We ran r²SCAN+rVV10 on PbBrI (P21/m) (+2% biaxial strain in the (100) plane, other dimensions held) and found that its minimum optical phonon frequency ω_min at the Γ point (imaginary modes negative) is 14.85 cm^-1.
We ran r2SCAN on Sr3Ca3SnS8 (R-3m) (under uniaxial strain of -3% in the [11-20] direction) and found that its energy difference ΔE with respect to the unstrained lattice is 5.604 meV per atom and its axial stress under uniaxial loading (tensile positive) is -2.291 GPa.
When SrCa3O8 (P2) is calculated with PBEsol, the mean clamped-ion dielectric constant is 3.475 and the directionally averaged long-wavelength refractive index is 1.864.
When Ca2AuIn3 (Cm) is calculated with PET-OMat-S (machine-learned potential) (remark: without LO-TO splitting), the ω_max(Γ) is 179 cm^-1.